Relaxed structures from a DFT study of the Sb vacancy at the Al core of the 30° Shockley partial in AlSb (F-43m)

They can include metastable forms and reference structures, such as a clean host or a free molecule. Learned potentials proposed many of the starting structures, and made any amorphous part.

The defect in the dipole's cell (Al288Sb287, net moment 1 μB), relaxed in r2SCAN:
575
Lattice="23.3494 -21.4254 1.0394 22.1577 21.4254 -0.9375 0 0 17.4789" pbc="T T T"
Sb 13.607 10.253 -0.384
Sb 28.795 10.221 -0.251
Al 16.15 11.135 -0.256
Al 31.293 11.147 -0.347
Sb 18.736 6.684 -0.204
Sb 26.322 6.664 -0.18
Al 28.837 7.546 -0.244
Al 21.267 7.562 -0.173
Sb 21.231 10.237 -0.19
Al 23.757 11.12 -0.19
Sb 16.171 13.817 -0.229
Sb 23.752 13.796 -0.154
Al 18.712 14.699 -0.159
Al 26.272 14.684 -0.189
Sb 23.897 3.104 -0.081
Al 18.813 4.012 -0.131
Al 26.414 3.991 -0.11
Sb 18.771 17.376 -0.072
Sb 26.293 17.36 -0.106
Al 21.312 18.277 -0.047
Sb 14.127 -0.486 0.14
Sb 21.54 -0.445 0.076
Sb 29.455 -0.37 0.139
Al 24.065 0.433 0.07
Al 16.587 0.458 0.056
Sb 26.804 -3.976 0.245
Al 21.669 -3.117 0.197
Al 32.123 0.603 0.236
Al 14.148 -3.167 0.299
Al 29.339 -3.048 0.301
Sb 31.905 -7.554 0.445
Al 11.687 -6.864 0.491
Sb 11.715 -4.234 0.503
Sb 9.135 -7.624 0.63
Al 34.4 -6.533 0.594
Sb 34.377 -3.783 0.561
Al 6.638 -3.153 0.764
Al 36.969 -3.016 0.913
Sb 6.685 -0.46 0.925
Al 4.231 0.48 1.036
Sb 44.853 -0.465 1.155
Al 42.345 0.441 1.213
Sb 36.839 -0.348 1.319
Sb 4.598 3.137 1.314
Al 7.169 4.007 1.393
Sb 7.232 6.687 1.498
Al 37.528 4.027 1.581
Sb 37.588 6.705 1.629
Al 9.785 7.544 1.71
Sb 12.443 3.073 1.83
Sb 35.006 3.186 1.783
Al 32.581 7.641 1.779
Sb 32.566 10.298 1.816
Al 12.337 11.176 1.774
Sb 14.912 6.683 1.877
Sb 30.107 6.663 1.932
Sb 17.427 10.248 1.942
Al 27.535 11.107 1.944
Sb 10.433 -0.668 1.992
Al 14.973 4.005 1.96
Al 30.198 3.98 1.973
Sb 22.534 6.67 2.02
Al 17.45 7.57 1.966
Al 25.057 7.552 2.004
Sb 25.016 10.226 1.991
Al 19.962 11.13 1.993
Sb 19.971 13.807 2.028
Sb 27.521 13.78 1.979
Al 22.501 14.695 2.042
Sb 20.092 3.115 2.077
Sb 27.689 3.093 2.07
Al 22.617 3.997 2.087
Sb 22.548 17.372 2.131
Al 25.073 18.277 2.107
Sb 25.397 -0.45 2.243
Al 27.941 0.418 2.203
Al 34.188 0.584 2.208
Al 22.905 -17.392 2.345
Sb 17.756 -0.446 2.3
Al 12.823 0.446 2.256
Al 20.27 0.447 2.255
Sb 20.385 -18.304 2.376
Sb 22.983 -14.715 2.433
Al 25.512 -13.82 2.45
Sb 22.954 -4.008 2.387
Al 17.89 -3.119 2.409
Al 25.481 -3.12 2.4
Al 17.945 -13.824 2.488
Sb 17.97 -11.147 2.523
Sb 25.55 -11.139 2.486
Al 20.488 -10.252 2.48
Al 28.083 -10.247 2.54
Sb 20.479 -7.575 2.467
Sb 28.093 -7.562 2.519
Al 15.427 -6.701 2.546
Al 23.001 -6.684 2.456
Sb 15.386 -4.026 2.499
Sb 30.604 -3.973 2.527
Al 30.633 -6.667 2.611
Al 10.399 -3.283 2.614
Sb 33.161 -11.184 2.704
Al 12.937 -10.281 2.661
Sb 12.925 -7.618 2.702
Sb 35.701 -7.548 2.763
Al 7.872 -6.756 2.832
Al 33.08 -2.912 2.787
Sb 7.883 -4.092 2.898
Al 38.248 -6.684 2.978
Al 8.152 0.455 2.996
Sb 38.294 -4.002 3.051
Al 40.853 -3.138 3.151
Sb 3.053 -0.464 3.228
Sb 41.001 -0.456 3.338
Al 0.553 0.452 3.285
Al 38.474 0.433 3.372
Sb 8.497 3.08 3.562
Sb 38.779 3.106 3.714
Al 36.361 7.608 3.833
Al 11.078 3.908 3.947
Al 33.826 4.2 3.938
Sb 11.073 6.612 3.925
Sb 33.821 6.832 3.963
Al 13.608 7.553 4.039
Sb 13.607 10.25 3.985
Al 31.308 11.142 4.026
Sb 31.479 2.943 4.091
Al 28.845 7.552 4.116
Sb 28.802 10.228 4.118
Al 16.145 11.144 4.113
Sb 16.159 13.831 4.137
Al 31.933 0.172 4.226
Sb 16.265 3.114 4.186
Al 18.803 4.001 4.242
Al 26.411 3.987 4.237
Sb 18.728 6.676 4.166
Sb 26.33 6.663 4.184
Al 21.261 7.559 4.198
Sb 21.23 10.235 4.179
Al 23.757 11.122 4.18
Sb 23.762 13.8 4.215
Al 18.701 14.706 4.211
Al 26.285 14.691 4.181
Sb 23.897 3.104 4.278
Sb 18.75 17.385 4.3
Sb 26.334 17.373 4.261
Al 21.287 18.281 4.324
Sb 21.578 -0.451 4.427
Sb 29.261 -0.467 4.379
Al 24.094 0.434 4.404
Sb 24.147 -18.296 4.525
Al 26.686 -17.392 4.545
Al 16.425 0.45 4.452
Al 19.127 -17.4 4.569
Sb 26.769 -14.715 4.638
Al 21.717 -13.824 4.624
Sb 19.165 -4.015 4.589
Sb 26.746 -4.02 4.613
Al 21.679 -3.122 4.561
Sb 13.891 -0.467 4.566
Sb 19.197 -14.722 4.656
Al 29.31 -13.832 4.712
Sb 21.746 -11.146 4.662
Sb 29.352 -11.149 4.738
Al 16.718 -10.255 4.718
Al 24.272 -10.255 4.666
Sb 16.703 -7.584 4.714
Sb 24.266 -7.578 4.65
Al 19.216 -6.689 4.652
Al 26.797 -6.694 4.688
Al 14.104 -3.138 4.673
Al 29.272 -3.128 4.667
Sb 14.213 -11.161 4.81
Sb 31.91 -7.574 4.821
Al 31.893 -10.266 4.866
Al 11.627 -6.693 4.87
Al 34.446 -6.659 4.936
Sb 11.593 -3.994 4.887
Sb 34.494 -3.961 4.881
Sb 9.13 -7.615 5.003
Al 34.814 0.687 5.031
Al 6.703 -3.158 5.13
Al 37.047 -3.088 5.247
Sb 6.96 -0.474 5.237
Al 4.425 0.45 5.367
Sb 44.745 -0.458 5.53
Sb 37.21 -0.419 5.553
Al 42.227 0.448 5.58
Sb 4.627 3.122 5.673
Al 7.187 3.997 5.743
Al 37.557 4.059 5.908
Sb 7.241 6.679 5.856
Sb 35.062 3.182 6.034
Sb 37.604 6.725 5.999
Al 9.79 7.54 6.074
Sb 12.403 3.047 6.224
Al 32.58 7.616 6.185
Sb 32.564 10.277 6.199
Al 12.343 11.158 6.155
Al 30.192 3.909 6.275
Al 14.953 3.98 6.34
Sb 30.113 6.61 6.266
Sb 14.9 6.664 6.253
Al 17.441 7.559 6.336
Sb 17.422 10.241 6.306
Al 27.533 11.101 6.313
Sb 20.098 3.113 6.443
Sb 27.672 3.078 6.421
Sb 22.536 6.668 6.387
Al 25.059 7.546 6.368
Sb 25.014 10.221 6.36
Al 19.958 11.126 6.36
Sb 19.971 13.805 6.39
Sb 27.514 13.774 6.355
Al 22.5 14.696 6.405
Al 27.896 0.41 6.544
Al 22.622 3.994 6.453
Sb 22.552 17.375 6.486
Al 25.077 18.283 6.46
Sb 17.783 -0.453 6.602
Sb 25.362 -0.464 6.601
Sb 32.977 -0.485 6.629
Al 20.29 0.444 6.586
Sb 20.354 -18.304 6.744
Al 22.883 -17.398 6.716
Sb 22.969 -14.721 6.802
Al 25.498 -13.824 6.82
Sb 20.471 -7.577 6.843
Al 22.993 -6.691 6.829
Sb 15.388 -4.037 6.839
Sb 22.938 -4.016 6.763
Al 17.891 -3.126 6.762
Al 25.461 -3.134 6.774
Al 12.676 0.428 6.811
Al 17.957 -13.814 6.856
Sb 17.97 -11.141 6.897
Sb 25.538 -11.147 6.855
Al 20.488 -10.252 6.853
Al 28.073 -10.265 6.913
Sb 28.076 -7.586 6.888
Al 15.429 -6.712 6.899
Sb 30.594 -4.017 6.884
Al 12.933 -10.296 6.996
Sb 12.926 -7.633 6.996
Al 30.611 -6.694 6.981
Al 33.14 -3.121 6.994
Sb 33.164 -11.19 7.074
Sb 35.711 -7.575 7.156
Al 7.866 -6.767 7.213
Al 10.373 -3.278 7.191
Sb 7.861 -4.106 7.306
Al 38.248 -6.683 7.36
Sb 38.289 -3.995 7.458
Al 40.844 -3.126 7.536
Sb 3.086 -0.455 7.514
Al 0.578 0.454 7.586
Al 7.996 0.482 7.553
Sb 10.371 -0.661 7.809
Sb 40.937 -0.441 7.757
Al 38.403 0.492 7.85
Sb 8.457 3.11 7.955
Sb 38.74 3.151 8.095
Al 36.355 7.61 8.205
Al 11.054 3.922 8.331
Al 33.862 4.016 8.291
Sb 11.062 6.621 8.3
Sb 33.855 6.698 8.322
Al 13.605 7.549 8.415
Sb 13.61 10.242 8.365
Al 31.296 11.133 8.393
Sb 31.389 3.104 8.517
Sb 26.326 6.649 8.549
Sb 18.735 6.684 8.536
Al 28.848 7.513 8.465
Sb 21.227 10.237 8.549
Sb 28.8 10.195 8.474
Al 16.149 11.135 8.482
Al 23.754 11.119 8.549
Sb 16.171 13.82 8.505
Sb 16.287 3.115 8.556
Sb 23.896 3.096 8.648
Al 18.816 4.01 8.609
Al 26.414 3.975 8.612
Al 21.267 7.561 8.567
Sb 23.747 13.797 8.586
Al 18.711 14.704 8.577
Al 26.267 14.685 8.55
Sb 26.287 17.362 8.634
Al 31.573 0.448 8.694
Sb 18.772 17.382 8.662
Al 21.31 18.283 8.689
Sb 21.539 -0.451 8.803
Sb 29.087 -0.478 8.786
Al 24.065 0.426 8.777
Al 16.594 0.457 8.799
Sb 24.153 -18.296 8.881
Al 19.11 -17.4 8.945
Al 26.693 -17.396 8.9
Al 21.661 -3.124 8.934
Sb 14.132 -0.487 8.882
Sb 19.194 -14.721 9.028
Sb 26.771 -14.72 8.997
Al 21.715 -13.828 8.996
Sb 21.746 -11.15 9.032
Al 24.27 -10.26 9.038
Sb 24.262 -7.585 9.021
Al 19.2 -6.687 9.025
Sb 19.144 -4.012 8.962
Sb 26.745 -4.028 8.978
Al 14.149 -3.17 9.039
Al 29.276 -3.143 9.028
Al 29.315 -13.845 9.076
Sb 29.352 -11.161 9.107
Al 16.705 -10.256 9.09
Sb 16.684 -7.582 9.087
Al 26.791 -6.702 9.056
Sb 14.188 -11.143 9.182
Al 31.892 -10.273 9.236
Sb 31.907 -7.581 9.191
Al 11.687 -6.869 9.231
Sb 11.716 -4.237 9.243
Sb 34.469 -3.952 9.242
Al 34.441 -6.647 9.312
Sb 9.136 -7.636 9.37
Al 6.634 -3.152 9.504
Al 37.021 -3.067 9.656
Sb 6.678 -0.458 9.663
Al 4.22 0.48 9.772
Sb 44.839 -0.458 9.872
Al 42.328 0.45 9.915
Sb 37.163 -0.402 10.063
Sb 4.592 3.136 10.053
Al 7.165 4.005 10.133
Sb 7.229 6.684 10.24
Al 37.56 4.081 10.328
Sb 37.613 6.743 10.374
Sb 35.059 3.251 10.512
Al 9.783 7.54 10.452
Al 32.595 7.605 10.515
Al 12.339 11.162 10.528
Sb 12.444 3.072 10.571
Sb 14.911 6.685 10.626
Sb 32.573 10.27 10.55
Sb 10.432 -0.668 10.734
Al 14.975 4.006 10.704
Al 30.168 3.994 10.727
Sb 30.103 6.669 10.661
Al 25.064 7.542 10.74
Al 17.45 7.571 10.707
Sb 25.018 10.218 10.726
Sb 17.424 10.251 10.683
Al 19.96 11.132 10.733
Al 27.538 11.098 10.669
Sb 27.521 13.774 10.71
Sb 20.099 3.112 10.816
Sb 27.667 3.096 10.813
Al 22.626 3.988 10.827
Sb 22.54 6.663 10.757
Sb 19.965 13.811 10.769
Al 22.495 14.699 10.782
Al 25.066 18.279 10.847
Sb 32.736 -0.466 10.928
Sb 22.54 17.377 10.872
Sb 25.325 -0.465 10.99
Sb 17.773 -0.445 11.041
Al 12.823 0.445 10.997
Al 20.294 0.444 11
Al 27.832 0.426 10.97
Sb 20.369 -18.3 11.106
Al 22.894 -17.398 11.08
Sb 22.94 -4.016 11.129
Al 25.465 -3.135 11.145
Sb 22.977 -14.721 11.17
Al 17.965 -13.806 11.23
Al 25.506 -13.83 11.188
Sb 25.539 -11.153 11.225
Al 20.491 -10.249 11.22
Sb 20.473 -7.575 11.207
Al 22.994 -6.689 11.197
Sb 15.389 -4.028 11.239
Al 17.893 -3.12 11.15
Sb 17.975 -11.134 11.263
Al 28.072 -10.268 11.28
Sb 28.069 -7.591 11.257
Al 15.427 -6.704 11.285
Al 30.602 -6.7 11.348
Sb 30.566 -4.025 11.257
Al 33.087 -3.087 11.337
Sb 33.16 -11.189 11.449
Al 12.938 -10.289 11.4
Sb 12.926 -7.625 11.441
Al 10.398 -3.284 11.353
Al 35.051 0.722 11.358
Sb 35.711 -7.569 11.527
Al 7.871 -6.758 11.567
Sb 7.882 -4.092 11.635
Al 38.258 -6.703 11.727
Al 8.147 0.455 11.735
Sb 38.314 -4.025 11.813
Al 40.872 -3.144 11.902
Sb 3.038 -0.461 11.964
Al 0.534 0.454 12.021
Sb 41.132 -0.475 12.108
Al 38.644 0.41 12.189
Sb 8.496 3.08 12.302
Sb 38.787 3.107 12.462
Al 36.369 7.616 12.583
Al 11.077 3.908 12.687
Al 33.876 4.183 12.719
Sb 11.072 6.613 12.667
Sb 33.833 6.822 12.712
Sb 13.601 10.26 12.746
Al 13.605 7.56 12.788
Al 31.312 11.14 12.754
Sb 16.269 3.113 12.926
Sb 31.438 3.111 12.899
Sb 18.732 6.676 12.905
Sb 26.333 6.662 12.927
Al 21.265 7.557 12.935
Al 28.842 7.566 12.852
Sb 21.232 10.234 12.915
Sb 28.801 10.238 12.85
Al 16.145 11.141 12.86
Al 23.76 11.12 12.915
Sb 16.157 13.826 12.894
Al 26.286 14.688 12.915
Sb 23.901 3.102 13.029
Al 18.808 4 12.982
Al 26.413 3.985 13
Sb 23.762 13.799 12.951
Al 18.699 14.703 12.96
Sb 26.333 17.371 12.997
Sb 18.747 17.38 13.06
Al 21.285 18.28 13.074
Sb 29.063 -0.459 13.204
Sb 21.596 -0.447 13.189
Al 16.433 0.449 13.19
Al 24.117 0.436 13.197
Al 31.557 0.426 13.158
Sb 24.138 -18.295 13.263
Al 19.129 -17.399 13.316
Al 26.68 -17.392 13.285
Sb 19.17 -4.011 13.333
Al 21.685 -3.12 13.31
Sb 13.896 -0.467 13.304
Sb 19.207 -14.719 13.398
Sb 26.767 -14.715 13.379
Al 21.724 -13.823 13.365
Sb 21.749 -11.144 13.402
Al 24.273 -10.255 13.407
Sb 24.263 -7.579 13.391
Al 19.22 -6.685 13.396
Al 26.792 -6.695 13.427
Sb 26.745 -4.021 13.354
Al 14.106 -3.137 13.412
Al 29.271 -3.123 13.408
Al 29.309 -13.829 13.454
Sb 29.352 -11.146 13.479
Al 16.724 -10.249 13.461
Sb 16.706 -7.579 13.455
Sb 14.218 -11.154 13.554
Al 31.893 -10.256 13.606
Sb 31.912 -7.562 13.557
Al 11.629 -6.692 13.607
Sb 11.594 -3.994 13.625
Sb 34.468 -3.903 13.588
Sb 9.132 -7.616 13.735
Al 34.44 -6.607 13.671
Al 6.7 -3.158 13.866
Al 37.052 -3.101 13.998
Sb 6.952 -0.473 13.974
Al 35.121 0.72 13.974
Al 4.416 0.452 14.104
Sb 44.772 -0.461 14.295
Sb 37.437 -0.477 14.401
Al 42.264 0.446 14.374
Sb 4.624 3.125 14.411
Al 7.185 4 14.482
Sb 7.242 6.684 14.597
Al 37.597 4.085 14.673
Sb 37.632 6.748 14.745
Al 9.79 7.548 14.814
Sb 35.111 3.25 14.858
Al 32.582 7.647 14.918
Sb 32.568 10.302 14.935
Al 12.328 11.205 14.904
Sb 12.404 3.047 14.962
Sb 14.902 6.663 14.994
Sb 30.099 6.694 15.033
Sb 17.425 10.238 15.048
Al 14.953 3.979 15.078
Al 30.169 4.02 15.059
Sb 22.539 6.67 15.127
Al 17.443 7.558 15.075
Al 25.061 7.55 15.11
Sb 25.016 10.224 15.098
Al 19.962 11.122 15.099
Al 27.535 11.104 15.051
Sb 19.974 13.8 15.133
Sb 27.516 13.776 15.091
Al 22.504 14.693 15.145
Sb 20.1 3.115 15.185
Sb 27.682 3.1 15.194
Al 22.625 3.996 15.201
Sb 22.556 17.371 15.229
Al 25.081 18.28 15.2
Sb 17.786 -0.451 15.344
Sb 33.02 -0.339 15.316
Al 20.293 0.447 15.336
Sb 25.411 -0.44 15.417
Sb 20.359 -18.301 15.494
Al 22.886 -17.394 15.462
Sb 22.974 -14.716 15.546
Sb 22.959 -4.001 15.509
Al 17.894 -3.123 15.504
Al 25.486 -3.114 15.529
Al 12.674 0.428 15.546
Al 27.96 0.44 15.453
Al 17.979 -13.797 15.598
Al 25.503 -13.816 15.563
Sb 17.984 -11.125 15.639
Sb 25.545 -11.138 15.596
Al 20.5 -10.239 15.594
Sb 20.484 -7.565 15.585
Sb 28.087 -7.567 15.626
Al 15.433 -6.705 15.64
Al 23.006 -6.677 15.573
Sb 15.39 -4.031 15.579
Sb 30.605 -3.976 15.622
Al 12.94 -10.283 15.736
Al 28.079 -10.248 15.653
Sb 12.93 -7.622 15.735
Al 30.619 -6.659 15.711
Al 33.123 -2.994 15.697
Sb 33.162 -11.179 15.815
Sb 35.68 -7.508 15.918
Al 7.867 -6.766 15.946
Al 10.374 -3.278 15.928
Sb 7.862 -4.105 16.041
Al 38.239 -6.682 16.115
Sb 38.264 -4.002 16.224
Al 40.83 -3.129 16.294
Sb 3.097 -0.458 16.262
Al 0.594 0.454 16.347
Al 7.994 0.482 16.289
Sb 10.369 -0.66 16.544
Sb 40.968 -0.451 16.562
Al 38.422 0.449 16.71
Sb 8.457 3.111 16.692
Sb 38.759 3.122 16.852
Al 36.374 7.64 16.944
Sb 11.063 6.623 17.037
Al 11.054 3.923 17.068
Al 33.874 4.13 17.071
Sb 33.864 6.786 17.068
Al 13.603 7.556 17.148
Sb 31.428 3.164 17.238
Sb 16.286 3.114 17.293
Sb 24.159 -18.294 17.625
Al 26.698 -17.391 17.641
Al 19.119 -17.403 17.702
Sb 26.776 -14.713 17.739
Al 21.721 -13.82 17.74
Sb 19.152 -4.005 17.703
Sb 19.201 -14.722 17.773
Al 29.319 -13.835 17.816
Sb 21.758 -11.14 17.774
Sb 29.357 -11.147 17.846
Al 16.717 -10.242 17.831
Al 24.283 -10.241 17.779
Sb 16.692 -7.57 17.828
Sb 24.29 -7.56 17.762
Al 19.208 -6.679 17.766
Al 26.822 -6.66 17.797
Sb 14.201 -11.118 17.923
Al 31.895 -10.253 17.975
